Computed values

HfO$_2$ (polar orthorhombic, No. 29) doped with Sc and Mo on 12.5% and 6.25% of the cation sites respectively (zero external stress, one special quasi-random Hf$_{26}$Sc$_4$Mo$_2$O$_{64}$ cell, domain-wall-free switching with interchange of the spacer and polar layers) was studied in LDA (remark: the same calculation in r2SCAN+rVV10 missed its lab check; another path to the same state is lower; real films switch at far lower fields), where its homogeneous-switching coercive field from the path's steepest slope, forward equals 15.8 MV/cm and its intrinsic coercive field from the maximum slope of the switching path, backward equals 16.1 MV/cm.

Within HSE06-D3(BJ)//r2SCAN+rVV10, the reaction O-H* + PCl3 → O-PCl2* + HCl (first ligand exchange) on hydroxylated monoclinic HfO$_2$($\bar{1}$11) surface bearing 2.3 terminal OH and 2.3 bridging OH per nm² (1.31 nm² supercell) (remark: not checked against measurements) is found to have a ΔE$_{ads}$ of the pre-reaction complex (negative when bound) of -1.00 eV and an energy of reaction ΔE$_r$ (reactants and products both separated) of -1.42 eV.

Within r2SCAN, an O atom (bonded to 1 In, 1 Ga and 2 Zn; 2.53 Å from the defect) at interstitial H (charge -1; as H on metal; nearest metals Zn at 1.7 Å, Ga at 1.8 Å, In at 2.6 Å, Ga at 3.0 Å and Zn at 3.0 Å) in amorphous oxide with a metal composition of In:Ga:Zn = 2:1:3 (remark: such values missed their lab check; a learned potential made the glass; usually not the lowest form at this charge) is found to have a ¹⁷O quadrupole coupling C_Q (eQV_zz/h) of -2.35 MHz and an asymmetry η$_Q$ of the quadrupole coupling tensor of 0.64.

Within DD-PBE0 on HSE06 geometries, an iridium-on-indium substitution in bixbyite In$_2$O$_3$ (Ia$\bar{3}$) (charge +2, spin 1, on the In site with 6 O at a mean 2.18 Å, about Ci symmetry, nucleus: In with 6 O at 2.10 to 2.37 Å, 3.37 Å from the atom with the most spin, mean of 2 alike) is found to have a quadrupolar coupling constant C$_Q$ of ¹¹⁵In of -170 MHz and a N↑ − N↓ in the atom's Voronoi cell of 0.009 electrons.

the reaction Ti(N(CH3)2)2Cl2* → Ti(N(CH3)2)2Cl* + Cl* on Al-terminated Al3Ti(110) precovered with 2.9 N(CH3)2 per nm² (1.4 nm² cell) was studied in r2SCAN+rVV10//rev-vdW-DF2 (remark: the same calculation in rev-vdW-DF2 missed its lab check on clean surfaces' barriers; the barrier may be too high, as the path starts above the reactants' lowest state; may include the slab's own magnetism; the program warned about an electronic state; the layer rearranges into a higher form than its reference, and a lower one may exist), where its E$_{TS}$ − E(gas-phase reactant) equals -0.27 eV and its change in transition-state energy from the clean surface, with both energies relative to the gas equals 1.54 eV.

Within rev-vdW-DF2, the band of the Si-N stretch of NH2 bonded to Si (2 modes per cell) at the reacting site after the step N-H* + Si(nPr)(OMe)3 → N-Si(nPr)(OMe)2* + MeOH on β-Si$_3$N$_4$(0001) (NH$_2$: 6.0 nm⁻², NH: 6.0 nm⁻²) (cell area 1.5 nm²) (remark: not checked against measurements; the product may have lower forms) is found to have an IR intensity per cell with the field normal to the surface of 23 km/mol.

Within r2SCAN, one H atom captured in an O vacancy in a-InGaZnO_x (In:Ga:Zn = 3:1:1) (mean value over the sites) (remark: a learned potential made the glass; not checked against measurements; leaves out levels buried in the valence band, so may be too shallow; some of its traps are shallow in r2SCAN, and may ionise in a larger cell) is found to have an occupied defect-state KS energy minus CBM energy, charge -1 of -0.09 eV.

Within HSE06, interstitial O near the interface of SiO$_2$ on the polar faces of 4H-SiC (0.7 Å into the amorphous SiO2 from interface 1, the Si face, (0001), of 4H-SiC against SiO2, bonded to 1 C + 1 Si at charge +2, bonded to 1 Si at charge -2) (remark: one site in one model; shallow levels aren't counted) is found to have a q(E$_F$ = E$_{VBM}$), 4H-SiC of 2 e and an equilibrium defect charge with E$_F$ aligned to the bottom of the conduction band of 4H-SiC of 0.00 e.

Within r2SCAN+rVV10, interstitial Ar in cristobalite-like GeSe2 (I-42d) (remark: this charge state isn't settled) is found to have a nearest-neighbour Ar–Se distance, charge state +2 of 2.77 Å, a nearest-neighbour Ar–Se distance, charge state 0 of 2.94 Å and a nearest-neighbour Ar–Se distance, charge state -2 of 3.02 Å.

the oxidation of the Si-Si linkage in SiF$_3$-SiH(SiH$_3$)$_2$ (a molecular model of silicon) in aqueous media with H$_2$O$_2$ as the oxidant (stepwise oxidation mechanism, 3 additional explicit waters, etchant concentration 1 mol/L) was studied in ωB97M-V/SMD//B3LYP-D4 (remark: this method missed its lab check), where its gas-phase electronic term ΔE‡_gas of the Gibbs energy of activation at 25 °C equals -27.5 kJ/mol, its continuum solvation contribution to ΔG‡ at 25 °C equals 26.6 kJ/mol, its zero-point energy contribution to the Gibbs free energy of activation at 25 °C equals 2.6 kJ/mol, its thermal correction to ΔH‡ at 25 °C (ZPE not included) equals -2.7 kJ/mol and its −TΔS contribution to ΔG‡ at 25 °C equals 60.1 kJ/mol.

Within HSE06 on r2SCAN geometries, an O atom (bonded to 3 Ga and 1 Zn; 3.02 Å from the defect) at interstitial H (charge -1; as H on metal; nearest metals Ga at 1.6 Å, Ga at 2.7 Å, Ga at 3.2 Å, Ga at 3.2 Å and Zn at 3.4 Å) in amorphous gallium-zinc oxide (5:1 Ga:Zn) (remark: such values missed their lab check; a learned potential made the glass; usually not the lowest form at this charge; includes a lasting rearrangement of the glass) is found to have a ¹⁷O quadrupole coupling C_Q (eQV_zz/h) of 3.54 MHz.

Within RPBE on rescaled r2SCAN geometries, a freestanding 0.71-nm-thick (111)-oriented thin film of Al$_3$Sc (Pm$\bar{3}$m) (slab of 3 atomic layers, ordered Cl adlayer (3.5 atoms/nm²) on the top surface, 300 K, transport along [10$\bar{1}$]) (remark: not checked against measurements; for the clean film: very sensitive to the Fermi level) is found to have a ballistic conductance ratio G/G$_{clean}$ (same crystallographic direction) of 0.965.

A Zn atom (bonded to 4 O at 1.96 to 2.03 Å) in amorphous gallium-zinc oxide (1:5 Ga:Zn) (defect-free, melt-quenched sample 3) was studied in LAK on r2SCAN geometries (remark: such values missed their lab check; a learned potential made the glass), where its C_Q (e²qQ/h) of ⁶⁷Zn equals -22.6 MHz.

Within transition-state theory on HSE06-D3(BJ)//r2SCAN+rVV10, the etch step I2(g) → I (on the site's neighbour I) + I (on the site's neighbour Si), with the surface's Si-Si (the named bond) parted (the first reaction of I2 near the Si-Si chain bond of (*Si)(*SiH)SiI2; once the site has reacted with 1 HI) on (110)-oriented silicon in which every top surface atom carries one H atom (1.25 nm² surface cell) (remark: r2SCAN+rVV10 missed its lab check on barriers; a barrierless path may exist; a lower path may exist; another bond may react more easily) is found to have a log10 of the rate of passage through the TS in s⁻¹ per free site from the gas-phase reactant at 1 Torr and 250 °C of -2.7, a log10 of the rate of passage through the TS in s⁻¹ per free site from the gas-phase reactant at 1 Torr and 600 °C of -0.5, a log10 of the elementary-step rate constant in s⁻¹ from the adsorbed state at T = 25 °C of -7.4, a log10 of the elementary-step rate constant in s⁻¹ from the adsorbed state at T = 250 °C of 1.3 and a log10 of the elementary-step rate constant in s⁻¹ from the adsorbed state at T = 600 °C of 6.0.

Within HISS, a nickel-on-silicon substitution in sinoite (Si$_2$N$_2$O) (net spin moment: 5 μB for charge +1, 4 μB for charge 0) (remark: the spin is unsure; such values missed their lab check) is found to have an energy released on relaxing charge state +1 from the equilibrium geometry of charge state 0 to its own of 0.92 eV, an electron–phonon coupling strength (Huang–Rhys factor) in charge state +1, from the geometry of charge state 0 of 16, an effective phonon energy at charge +1, +1/0 configuration coordinate of 46 meV, an energy released on relaxing charge state 0 from the equilibrium geometry of charge state +1 to its own of 1.07 eV, an electron–phonon coupling strength (Huang–Rhys factor) in charge state 0, from the geometry of charge state +1 of 17 and an effective phonon energy at charge 0, +1/0 configuration coordinate of 54 meV.

the reaction MoO2Br* → MoOBr* + O* on Mo/Si-terminated tetragonal MoSi2(110) was studied in rev-vdW-DF2 (remark: this method missed its lab check; only an estimate, as no saddle converged), where its reaction barrier measured from the adsorbed reactant equals 0.33 eV.